CoNiSi4 in P4/mmm, tetragonal, +1% (001) biaxial strain by GGA-PBEsol → density of states within about 0.2 eV of the Fermi level 0.180 states/eV per atom, energy relative to the unstrained cell 1.577 meV/atom, mean in-plane stress, positive in tension 2.077 GPa
Nb3W2Mo2 in Fmm2, orthorhombic, +2.25% biaxial strain in (001), no Poisson relaxation by GGA-PBEsol → density of states within about 0.2 eV of the Fermi level 0.683 states/eV per atom, energy relative to the unstrained cell 24.82 meV/atom, mean in-plane stress, positive in tension 11.05 GPa